Simulation summary

Task: estimate the hybrid DFT (HSE06) result for a tantalum-for-niobium substitution in TiNbAl2 (P4/mmm) (1-in-8 replacement).
Answer: substitutional energy 0.2 eV

Task: estimate the r²SCAN+D3(BJ) result for a bismuth-for-calcium substitution in potassium calcium chloride (Cmcm) (1-in-6 replacement).
Answer: theoretical max. energy gap near EF 2.573 eV and theoretical ε(lowest unoccupied) − ε(highest occupied) 1.268 eV

Measurements on Ga0.5In0.5As (alloy, F-43m) find a band gap of 0.81 eV.
Task: estimate the hybrid DFT (HSE06) result for InGaAs2 (I-42d).
Answer: theoretical VBM–CBM gap 0.7 eV

Task: estimate the DFT (r2SCAN) result for a (100) slab of BaIn3Bi (I4mm) (7.3 Å thick film).
Answer: theoretical VBM–CBM gap 0.0 eV

Task: estimate the DFT (r2SCAN) result for the (100) surface of MoCo2Pt (I-4m2) (7.3 Å film).
Answer: net magnetization 0.8 Bohr magnetons per atom

Q: What does DFT (r2SCAN) give for AgCu2 (I4/mmm)?
A: The lattice constant a is 2.753 Å, the unit-cell parameter c is 10.66 Å, the theoretical density is 9.659 g/cm³, the average nearest-neighbour interatomic distance is 2.561 Å and the minimum nearest-neighbour distance is 2.484 Å.

In experiments on CoSe2 (Pa-3), the formation enthalpy is -92.5 kJ/mol (298.15 K, from cell measurements at 343 to 431 K, electrochemical cell).
Q: What does DFT (r2SCAN) give for cubic CoSe2 (Pa-3)?
A: The formation enthalpy is -0.3 eV/atom.

Q: What does hybrid DFT (HSE06) give for Si8P7N (Cm) (remark: doubtful: the cell and its end members may not have kept one structure)?
A: The mixing energy relative to SiN and SiP in the Pnnm structure is 79.68 meV atom⁻¹.

Q: What does TM give for BaAuP (P-3m1)?
A: The electronic DOS in a window of about ±0.4 eV centered on the Fermi energy is 0.184 states/eV per atom.

Task: estimate the SOGGA result for a (100) slab of zircon-type ytterbium orthovanadate (10.5 Å thick film) (remark: 4f levels left out).
Answer: IP 7.3 eV

Q: What does hybrid DFT (HSE06) give for the (11-20) surface of Hf4BiAsP2 (P-6m2) (7.5 Å film) (remark: doubtful: it includes the strain energy of another functional's geometry)?
A: The surface energy per unit area is 1.6 J/m^2.

Q: What does DFT (LDA) give for ScInGaAlAs4 (Pm) (remark: doubtful: it includes the strain energy of another functional's geometry)?
A: The mixing energy relative to In2GaAlAs4 and Sc2GaAlAs4 in the Amm2 structure is 2.532 meV atom⁻¹.

Q: What does hybrid DFT (HSE06) give for the (010) surface of NaGaO2 (Pna21) (10.8 Å film)?
A: The surface energy per unit area is 1.2 J/m^2.

Task: estimate the DFT (PBEsol) result for a neutral silver interstitial in Ag9ZnIn2 (P4/mmm) (24-atom supercell).
Answer: electronic DOS in a window of about ±0.4 eV centered on the Fermi energy 0.272 states/eV per atom

Q: What does DFT (PBEsol) give for the (11-20) surface of Pb3Sn2Se5 (R-3m) (4.3 Å film)?
A: The IP is 4.7 eV.

Q: What does r²SCAN+SOC give for a sulfur-for-selenium substitution (site 1 of 2) in Y8Ge3TeSe4 (R-3m) (1-in-8 replacement) (remark: doubtful: it includes the strain energy of another functional's geometry)?
A: The substitutional energy is -0.5 eV.